Simulation summary

Calculations on Al4 Mn3 Zn1 (P4/nmm) with DFT (r2SCAN) (remark: the magnetic order is undecided) yield a net magnetic moment μ of 0.00 Bohr magnetons per atom.
Calculations on CaScGa2 (Pmmn) with DFT-PBE yield a net magnetic moment μ of 0.00 Bohr magnetons per atom.
Calculations on Be1 N2 Ti1 (P-3m1) with r²SCAN+rVV10 yield a net magnetic moment μ of 0.00 Bohr magnetons per atom.
Calculations on Cl2 Hf1 S2 (P-1) with HSE06+D3 yield a net magnetic moment μ of 0.00 Bohr magnetons per atom.
Calculations on Be1 Pt1 (Pm-3m) with DFT-PBE yield a net magnetic moment μ of 0.00 Bohr magnetons per atom.
With DFT (r2SCAN), we obtain for K2 O12 P4 Pb1 (I-4) a net magnetic moment μ of 0.00 Bohr magnetons per atom.
With DFT (r2SCAN), we obtain for Ge1 La1 Pd1 (Imm2) a net magnetic moment μ of 0.00 Bohr magnetons per atom.
With DFT-PBE, we obtain for Ru1 Si1 Th1 (P4/nmm) a net magnetic moment μ of 0.04 Bohr magnetons per atom.